| Formula | Space group | System | Theory | Cell volume per atom [A^3/atom] |
|---|---|---|---|---|
| BiAgLi$_{2}$Br$_{6}$ | No. 146 | +2% biaxial strain in the (0001) plane | DFT (LDA) | 25.7 |
| SrBaPCl | No. 160 | - | DFT (r2SCAN) | 32.8 |